Computed values

With DD-PBE0 on HSE06 geometries, we obtain for a Hf–vacancy defect pair (Hf_{Al}–V_{Al}) in AlN (aluminium nitride) (charge 0, spin 1, about Cs symmetry) a net spin magnetization summed over all Al sites of 0.02 electrons, a net spin magnetization summed over all Hf sites of 0.00 electrons and a net spin magnetization summed over all N sites of 1.98 electrons. With HSE06-D3(BJ)//r2SCAN+rVV10, we obtain for the etch step (*O)SiF3 + FNO(g) → *ONO + SiF4(g) (FNO breaking the last Si-O back bond; once the site has reacted with 2 HF) on a-SiO2 with 4.1 F atoms/nm² (at the Si that starts bonded to F at 1.56, F at 1.57, F at 1.57 and O at 1.60 Å, whose 1.60 Å bond breaks, 1.45 nm² cell) (remark: r2SCAN+rVV10 missed its lab check on barriers; a lower path may exist; one patch of a glass that a learned potential made; one site of one small amorphous model; the surface is metastable, as it has a lower form) an activation energy from the adsorbed state of 0.73 eV, a transition-state energy relative to the separated reactants of 0.38 eV and a backward barrier from the surface-bound products of 0.17 eV. Calculations on an Al–B defect pair (Al_{Ga}–B_{Ga}) in GaN (gallium mononitride) (charge +1, Cs symmetry, local vibrational mode: the 10th highest of 10 found about its light atoms, in a phonon gap) with r2SCAN meta-GGA (remark: further local modes may be missing) yield a fraction of the mode's kinetic energy localized on the defect's Al atom of 0.43, a KE(N)/KE(mode) for N at 1.88 Å from defect Al (maximum over 3 such atoms) of 0.04, a fractional contribution to the kinetic energy of the mode from one nitrogen atom located 1.89 Å from the defect aluminum of 0.04, a fractional contribution to the mode's kinetic energy from the 2nd largest contributor of 3 nitrogen atoms 1.88 Å from the defect's aluminum of 0.04, a mode kinetic energy fraction on N at 1.88 Å from the defect Al atom (3rd highest value among 3 such neighbors) of 0.03 and a fractional contribution to the kinetic energy of the mode from one nitrogen atom located 1.53 Å from the defect boron of 0.02. Calculations on fluorinated rutile GeO2(110), with 5.6 terminal F and 5.6 bridging F per nm², after adsorbing 1.9 HF per nm² (1.07 nm² cell) with r2SCAN+rVV10 (remark: sensitive to the slab's thickness) yield a vacuum-level shift ΔE_vac from the unmodified surface, with the slab-interior potential as reference of 0.27 eV. Calculations on Rh_Si in IrSi(011) (Si-terminated, top-plane site) (axes b < a < c) with rev-vdW-DF2 (remark: this method missed its lab check on pure metals) yield a formation energy of substitutional Rh on the Si site (referenced to the elemental solids) of 2.26 eV. With HSE06 on r2SCAN+rVV10 geometries, we obtain for Be-substituted wurtzite ZnO (8.33% cation-site substitution) ((0001) film at +3% biaxial strain, one quasi-random Zn44Be4O48 cell, lowest unconstrained path found for polarization reversal in 48 formula units) (remark: not checked against measurements) a ferroelectric switching barrier of 46.2 meV per formula unit. With ωB97M-V//ωB97X-D3(BJ), we obtain for the gas-phase dissociative ionization e⁻ + Zr(NMe2)3(O2CH) → Zr(NMe2)3⁺ + O2CH + 2 e⁻ (remark: not checked against measurements) a thermochemical onset at 0 K of 10.95 eV. Calculations on the recoil ejection of F from the surface of Si0.5Ge0.5(100)-(2×1):H surface (initially one H per dimer atom) with HF added at a coverage of 3.3 nm⁻² (kick along the outward normal to the F atom, which has 1 F-Si bond to the surface and is outermost, 1.22 nm² cell at 0 K) with RPBE on r2SCAN geometries (remark: not checked against measurements) yield a frozen-geometry removal energy E_rem of neutral F of 6.38 eV. With transition-state theory on HSE06-D3(BJ)//r2SCAN+rVV10, we obtain for the reaction Mg(C5H5)2(g) → MgC5H5* + C5H5* (dissociative adsorption; MgC5H5 goes to the P atom and C5H5 to the Ga atom) at two bonded surface atoms (bare Ga and bare P) on clean GaP (110) facet (1.25 nm² cell) (remark: r2SCAN+rVV10 missed its lab check on barriers) a log₁₀ of the first-order rate constant for reaction from the adsorbed state, in s⁻¹, at 400 °C of 3.1, a log₁₀ of the first-order rate constant for reaction from the adsorbed state, in s⁻¹, at 550 °C of 4.9 and a log₁₀ of the first-order rate constant for reaction from the adsorbed state, in s⁻¹, at 700 °C of 6.1. With r2SCAN on r2SCAN+rVV10 geometries, we obtain for a free-standing (112) film of 8 cation layers cut from tetragonal (P42/nmc) Hf0.5Zr0.5O2 (indexed on a 3.6 × 3.6 × 5.2 Å cell, Hf and Zr in alternate planes, with 1 HCl taken up on each face per 37 Å² cell) (remark: not checked against measurements; it may have no barrier to the lower form; only metastable) a surface formation energy (mean of both faces, relative to the crystal and free HCl at 0 K) of 0.59 J/m2 and an E_rel w.r.t. monoclinic P21/c bulk and HCl(g) at 0 K of 283.0 meV per cation. With HSE06 on r2SCAN geometries, we obtain for an O atom (bonded to 1 In and 2 Zn; 3.28 Å from the defect) at an O vacancy (charge 0; the missing O was bonded to 1 Ga and 3 Zn; nearest metals Ga at 1.6 Å, Zn at 1.7 Å, Zn at 1.9 Å, Zn at 2.4 Å and Zn at 3.4 Å) in amorphous In-Ga-Zn oxide (In:Ga:Zn = 2:1:3) (remark: such values missed their lab check; a learned potential made the glass) a ¹⁷O NMR quadrupolar coupling parameter C_Q of 5.98 MHz. Calculations on a vacancy of O next to interstitial H in hexagonal La2O3 in P-3m1 (charge +1, at a 6-fold site of O, D3d symmetry, local vibrational mode: the highest of 2) with r2SCAN meta-GGA (remark: the H fills the vacancy) yield a harmonic frequency shift on replacing the defect's hydrogen with deuterium of -209.6 1/cm and a harmonic H/D frequency ratio with the defect's H replaced by D of 1.362. Calculations on (001)-oriented polar orthorhombic HfO2 (space group Pca2_1) between short-circuited titanium-terminated TiN(111) electrodes (8 cation planes thick, rock-salt TiN strained to fit the film, abrupt single-domain model, polarization counted from cubic fluorite, with 1 O removed for each outermost cation at its top interface, polarized away from the top interface) with PBEsol on r2SCAN+rVV10 geometries (remark: not checked against measurements) yield an internal electric field along the film normal (positive along the polarization) of 0.1 MV/cm. Calculations on the reaction Ru(Me-amd)2(CO)2* → Ru(Me-amd)(CO)2* + Me-amd* on Al-terminated RuAl(100) precovered with 22.3 Ru per nm² (1.61 nm² cell, Me-amd: N,N'-dimethylacetamidinate) with harmonic transition-state theory on r2SCAN+rVV10//rev-vdW-DF2 (remark: the same calculation in rev-vdW-DF2 missed its lab check on clean surfaces' barriers; may include the slab's own magnetism; an adsorbed state may be short-lived; the surface itself rearranges; the layer rearranges into a higher form than its reference, and a lower one may exist; the search may have missed a lower arrangement of the layer; no saddle, as the path falls straight to the products; may be too fast, as any rise to the separated fragments isn't counted) yield a log10 of the forward rate coefficient in s⁻¹ at 200 °C of 11.5, a log10 of the forward rate coefficient in s⁻¹ at 300 °C of 11.8 and a log10 of the forward rate coefficient in s⁻¹ at 400 °C of 12.1. Calculations on wurtzite GaN co-doped with Sr (25% of cation sites) and Si (25% of cation sites) (stress-free, one quasi-random Ga24Sr12Si12N48 cell) with r2SCAN+rVV10 yield an average Bader charge of Ga of 1.62 e, an average Bader charge of Sr of 1.45 e, an average Bader charge of Si of 3.09 e and an average Bader charge of N of -1.95 e. With harmonic transition-state theory on optB88-vdW//rev-vdW-DF2, we obtain for the reaction Al(CH3)2* + NiCl2* → Al(CH3)2Cl* + NiCl* on Ni(111) (remark: the same calculation in rev-vdW-DF2 missed its lab check on barriers; a bond is so stretched that an adsorbate may be little more than its pieces; a pose with a barely broken bond is lower; only an estimate, as no saddle converged) a log₁₀(k_−1/s⁻¹), reverse step, per site with θ = 1 for each reacting adsorbate, T = 300 °C of 12.1.